First-principles data

- Zr<sub>4</sub>Ga<sub>3</sub> in P6/mmm, no. 191: r2SCAN optical dielectric constant (real part, 633 nm) 2.7, imaginary dielectric function ε<sub>2</sub>(633 nm) 24
- Ca6Tl5Sn in Cmmm: r2SCAN unscreened Drude ħω_p 5.39 eV, minimum principal-axis bare plasma energy ħω_p,min 4.61 eV, position of the lowest plasmon resonance 10.67 eV, −ε<sub>1</sub>/ε<sub>2</sub> at 633 nm 1.6, solar absorptance at zero transmittance 27 %, VLT (10 nm film) 48 %
- AuRhTe<sub>4</sub> in P2/m, no. 10: HSE06 theoretical VBM–CBM gap 0.00 eV
- MnNi<sub>12</sub>Ge<sub>3</sub> in P4/mmm, no. 123: r2SCAN Mn-3d N(E<sub>F</sub>) per eV per Mn atom 0.19, Ni-3d N(E<sub>F</sub>) per eV per Ni atom 0.71, Ge-4s N(E<sub>F</sub>) per eV per Ge atom 0.032, Ge-4p N(E<sub>F</sub>) per eV per Ge atom 0.15
- KGeWO<sub>5</sub> in C2/c, no. 15: HSE06 theoretical direct band gap 1.17 eV
- Sb<sub>3</sub>AsTe<sub>6</sub> in P2<sub>1</sub>/m, no. 11: r²SCAN+rVV10 Sb 5s orbital occupancy per atom 1.9, occupied Sb 5s band center relative to the valence band maximum -8.95 eV, Sb 5p orbital occupancy per atom 2.8, occupied Sb 5p band center relative to the valence band maximum -3.89 eV, As 4s orbital occupancy per atom 1.9, occupied As 4s band center relative to the valence band maximum -11.07 eV
- Bi<sub>2</sub>Se<sub>2</sub>S in R-3m, no. 166: r²SCAN+rVV10 valence-band hole effective mass within the ab plane 0.31 m0, hole eff. mass (c direction) 0.46 m0
- Sr2Au6AlSi in R-3m: r2SCAN magnitude of the Al quadrupole coupling constant 8.08 MHz, highest-frequency Al NQR line 2.42 MHz, electric field gradient V<sub>zz</sub> at Si 2.31 ×10²¹ V/m², EFG asymmetry (Si) 0.00